Formula; Functional; Remark; Hole barrier from the lower sheet into the upper [eV]
bilayer with MgAl₂Se₄ on top of SnSe₂; r²SCAN+rVV10 with HSE06 band edges; "unreliable, as it has next to no gap; this method failed a lab check: barrier for holes"; -0.935
bilayer with Bi₂Te₃ on top of In2Se3-tet; r²SCAN+rVV10 with HSE06 band edges; this method failed a lab check: barrier for holes; 0.144
LaOBr on PtSeTe; r²SCAN+rVV10 with HSE06 band edges; this method failed a lab check: barrier for holes; 3.14
bilayer with MgI₂ on top of BiClTe; r²SCAN+rVV10 with HSE06 band edges; this method failed a lab check: barrier for holes; 0.809
bilayer with HfS₂ on top of MoTeS; r²SCAN+rVV10 with HSE06 band edges; this method failed a lab check: barrier for holes; 0.628
bilayer with Mo₀.₇₅W₀.₂₅Te₂ on top of PtS₂; r²SCAN+rVV10 with HSE06 band edges; this method failed a lab check: barrier for holes; -1.79
HfSeS on GaS; r²SCAN+rVV10 with HSE06 band edges; this method failed a lab check: barrier for holes; -0.683
bilayer with WSeTe on top of MoS₂; r²SCAN+rVV10 with HSE06 band edges; this method failed a lab check: barrier for holes; -1.50
bilayer with MgI₂ on top of CdPSe₃; r²SCAN+rVV10 with HSE06 band edges; this method failed a lab check: barrier for holes; 0.534
bilayer with GaS on top of TeO₂; r²SCAN+rVV10 with HSE06 band edges; this method failed a lab check: barrier for holes; 0.208
bilayer with WSi₂N₄ on top of GaTe; r²SCAN+rVV10 with HSE06 band edges; this method failed a lab check: barrier for holes; 0.0853
MoTe2 on SnS2; r²SCAN+rVV10 with HSE06 band edges; "unreliable, as it has next to no gap; this method failed a lab check: barrier for holes"; -2.25
bilayer with BN on top of WSe₂; r²SCAN+rVV10 with HSE06 band edges; this method failed a lab check: barrier for holes; 1.48
bilayer with MgI₂ on top of ZrSe₂; r²SCAN+rVV10 with HSE06 band edges; this method failed a lab check: barrier for holes; 0.774
bilayer with WSSe on top of MgPSe₃; r²SCAN+rVV10 with HSE06 band edges; this method failed a lab check: barrier for holes; -1.37
bilayer with WSi₂N₄ on top of ZrNBr; r²SCAN+rVV10 with HSE06 band edges; this method failed a lab check: barrier for holes; -1.34
bilayer with TeO₂ on top of ZrSe₂; r²SCAN+rVV10 with HSE06 band edges; this method failed a lab check: barrier for holes; 0.643
bilayer with InOBr on top of GeSe; r²SCAN+rVV10 with HSE06 band edges; this method failed a lab check: barrier for holes; 2.95
bilayer with SrFI on top of MoSe₂; r²SCAN+rVV10 with HSE06 band edges; this method failed a lab check: barrier for holes; 1.62
bilayer with CdPSe₃ on top of GeSe; r²SCAN+rVV10 with HSE06 band edges; this method failed a lab check: barrier for holes; 1.22
bilayer with CdI₂ on top of SnSe₂; r²SCAN+rVV10 with HSE06 band edges; this method failed a lab check: barrier for holes; 0.179
bilayer with InSe on top of GeI₂; r²SCAN+rVV10 with HSE06 band edges; this method failed a lab check: barrier for holes; 0.185
bilayer with GaS on top of SnSe; r²SCAN+rVV10 with HSE06 band edges; this method failed a lab check: barrier for holes; 2.12
WSi2N4 on PbFI; r²SCAN+rVV10 with HSE06 band edges; this method failed a lab check: barrier for holes; -1.29